Calculated properties

* Ba2PdCu (R3m, no. 160): r²SCAN lowest optical phonon frequency at Γ (imaginary shown as negative) 50.90 cm^-1
* Mg2TaO3 (P-3m1, no. 164): GGA-PBEsol calculated VBM–CBM gap 0.00 eV